[DFT-PBE] C₃NbTaTi (P3m1, #156), (112̄0) facet, 7.7 Å thin film (remark: doubtful: it includes the strain energy of another functional's geometry): E_surf = 3.44 J/m²
[DFT-PBE] ordered In₀.₆Ga₀.₄P (I4̄m2, #119): enthalpy of formation = -0.29 eV/atom
[DFT-PBE] B3 CTi, (1 1 0) facet, 6.7 Å thin film (remark: doubtful: it includes the strain energy of another functional's geometry): E_surf = 1.93 J/m² [expt.: CTi (Fm-3m): mean surface energy 1.19 J/m² (face)]
[DFT-PBEsol] BaPbS₂ (R3̄m, #166), (112̄0) facet, 6.5 Å thin film: E_surf = 0.68 J/m²
[DFT-PBEsol] C₃Hf₄N₂Nb (Imm2, #44), (0 1 0) facet, 4.5 Å thin film: vacuum work function = 2.78 eV
[DFT-PBE] Hf₂S₅SeZr (P3m1, #156), vanadium replacing hafnium (next to 3 S and 3 Se), x_V = 12.5%: total spin magnetic moment of the cell = 1.002 μB, largest local magnetic moment (spin contribution) = 1.157 μB
[DFT-PBEsol] MnV (Pm3̄m, #221), (1 1 0) facet, 12.1 Å thin film (remark: doubtful): E_surf = 3.44 J/m²
[DFT-PBEsol] AlCu (P4/mmm, #123), (1 1 0) facet, 4.0 Å thin film: vacuum work function = 4.56 eV
[SevenNet-0 (machine-learned potential)] HfZrTiN3 (P3m1), C substituting for N (next to 3 Hf and 3 Zr), 1 in 12: ΔE_sub = 1.42 eV
[DFT-PBEsol] BaSr3Te4 (Pm-3m): ρ_calc = 5.015 g/cm^3, ⟨dNN⟩ = 3.353 Å, lattice constant a = 6.706 Å, avg. distance from Ba to its 6 NNs = 3.353 Å, avg. distance from Sr to its 6 NNs = 3.353 Å
[DFT-r2SCAN] CdZnS2 (R3m), Al substituting for Zn (site 2 of 2), 1 in 8: ΔE_sub = 0.81 eV
[rVV10] rocksalt GeTe, (1 0 0) facet, 12.0 Å thin film (remark: doubtful: it includes the strain energy of another functional's geometry): E_surf = 0.31 J/m²
[PBE+D3(BJ)] Au₂O₄Sr (I4₁/a, #88), neutral Va(Au) center, 28-atom simulation cell: total spin magnetic moment of the cell = 3 μB, largest local magnetic moment (spin contribution) = 0.522 μB
[DFT-PBE] Si₄TaTiW₂ (Pmm2, #25), Zn(Si) center (next to 6 Si, 2 Ta, 1 Ti and 3 W), x_Zn = 12.5%: lattice constant a = 2.973 Å, cell parameter along the b axis = 7.980 Å, unit cell dimension c = 5.153 Å, ⟨dNN⟩ (dopant site, 12-fold coordination) = 2.845 Å, lattice volume change on a per-atom basis = 0.219 %
[DFT-PBE] Zr, (101̄0)-oriented film, thickness: approx. 11 Å: DOS within ~0.2 eV of EF = 1.403 states/eV per atom
[DFT-HSE06] wurtzite MgTe, (112̄0) facet, 9.2 Å thin film: electron affinity χ = 2.95 eV